At the DFT-HSE06 level, Pd on C's site in C (Fd-3m) (charge -2, spin 1, about C3v symmetry, nucleus: C with 4 C at 1.54 to 1.56 Å, 2.97 Å from the atom with the most spin, mean of 3 alike) shows a ¹³C hyperfine tensor eigenvalue with the smallest absolute value of 4.60 MHz, a ¹³C hyperfine tensor eigenvalue with the second-largest absolute value of 5.98 MHz, an A(¹³C) principal value (largest in magnitude) of 6.14 MHz and a core contribution to A$_{iso}$(¹³C) of -0.90 MHz.
According to DFT-HSE06, Pt on Si's site in 3C-SiC (F-43m) (3C polytype, charge 0, spin 1, about Cs symmetry, nucleus: C with 4 Si at 1.88 to 1.89 Å, 4.78 Å from the atom with the most spin, mean of 4 alike) (remark: the ground state is unsure) has a ¹³C hyperfine tensor eigenvalue with the smallest absolute value of 8.53 MHz, a ¹³C hyperfine tensor eigenvalue with the second-largest absolute value of 8.58 MHz, an A(¹³C) principal value (largest in magnitude) of 13.0 MHz and a core contribution to A$_{iso}$(¹³C) of -1.35 MHz.